1. KAg2AsO4 [No. 121]: r2SCAN meta-GGA computed smallest direct band-gap energy E_g,dir 1.54 eV
2. Ca6Se5S [No. 12], at a temperature of 300 K: r2SCAN+rVV10 cubic force at classical thermal amplitudes (% of harmonic) 17, 4ph percentage of the scattering rate of heat-carrying modes 8
3. Ti3AlC4 [Pm-3m], C 1s core level, reference: graphite, in space group 194: r2SCAN meta-GGA XPS binding energy referenced to E_F 280.72 eV, chemical shift of the core level -3.68 eV, core-level shift in the initial-state approximation -2.14 eV, relaxation contribution to the binding energy shift -1.54 eV
4. CuNb3O8 [P21/c], holes: r2SCAN with spin–orbit coupling (remark: The undoped crystal's own electrons and holes change the coefficient by 10 μV/K or more up to 10¹⁹ per cm³ at 600 K and up to 10²⁰ at 900 K, and the second set's often at heavier doping and lower temperature too. Those values, of which some even have their sign reversed, hang on the gap, and on giving electrons and holes the same relaxation time. r2SCAN usually makes a gap too narrow. HSE06 gives these bands a gap of 1.76 eV; The holes are so heavy that they may hop rather than move in bands, which the calculation assumes) absolute Seebeck coefficient S(T = 600 K) at doping level N = 1e+18 cm⁻³ 324 μV K⁻¹, absolute Seebeck coefficient S(T = 600 K) at doping level N = 1e+19 cm⁻³ 584 μV K⁻¹, absolute Seebeck coefficient S(T = 600 K) at doping level N = 1e+20 cm⁻³ 396 μV K⁻¹, absolute Seebeck coefficient S(T = 600 K) at doping level N = 1e+21 cm⁻³ 196 μV K⁻¹